DFT results

Within PBEsol, Y4AsTe3 (I4/mmm) (remark: without LO-TO splitting) is found to have a top zone-centre optical mode of 219 cm⁻¹.
intermetallic CoNiCu (P4/nmm) was studied in EAM (force field) (remark: without LO-TO splitting), where its top zone-centre optical mode equals 308 cm⁻¹.
intermetallic MoPt5Cu4 (P4/mmm) was studied in PET-OMAD-S (machine-learned potential) (remark: without LO-TO splitting), where its top zone-centre optical mode equals 230 cm⁻¹.
Within PBEsol, lithium iridium oxide (Li4IrO4) (I4/m) (remark: not the ground state; without LO-TO splitting) is found to have a top zone-centre optical mode of 714 cm⁻¹.
magnesium yttrium copper germanide (Mg2YCu2Ge2) (R-3m) was studied in PBEsol (remark: without LO-TO splitting), where its top zone-centre optical mode equals 278 cm⁻¹.
Within MACE-MPA-0 (machine-learned potential), intermetallic RbLi2AcBi2 (P-3m1) (remark: without LO-TO splitting) is found to have a top zone-centre optical mode of 305 cm⁻¹.
Within PBEsol, intermetallic Fe2ZnAl (I-4m2) (remark: without LO-TO splitting) is found to have a top zone-centre optical mode of 336 cm⁻¹.
Within PET-OMAD-S (machine-learned potential), intermetallic MgNb2Rh3 (P4/mmm) (remark: without LO-TO splitting) is found to have a top zone-centre optical mode of 290 cm⁻¹.
Within PBEsol, Nb6Mo5Pt (Immm) (remark: without LO-TO splitting) is found to have a top zone-centre optical mode of 252 cm⁻¹.
gold tin arsenide (AuSnAs) (P3m1) was studied in PBEsol (remark: without LO-TO splitting), where its top zone-centre optical mode equals 134 cm⁻¹.
Co3NiCu2 (P-6m2) was studied in PBEsol (remark: without LO-TO splitting), where its top zone-centre optical mode equals 300 cm⁻¹.
Within PET-OMat-S (machine-learned potential), ScTlGeCl6 (P312) (remark: without LO-TO splitting) is found to have a top zone-centre optical mode of 279 cm⁻¹.
Within PBEsol, strontium magnesium iridium oxide (SrMgIrO6) (P312) (remark: without LO-TO splitting) is found to have a top zone-centre optical mode of 754 cm⁻¹.
TaRu3Si2 (P4/mmm) was studied in PET-OMat-S (machine-learned potential) (remark: without LO-TO splitting), where its top zone-centre optical mode equals 402 cm⁻¹.
potassium rhodium selenide (KRhSe2) (P-3m1) was studied in PBEsol (remark: without LO-TO splitting), where its top zone-centre optical mode equals 239 cm⁻¹.
Within PBEsol, Ba2MgS2I2 (I4/mmm) (remark: without LO-TO splitting) is found to have a top zone-centre optical mode of 362 cm⁻¹.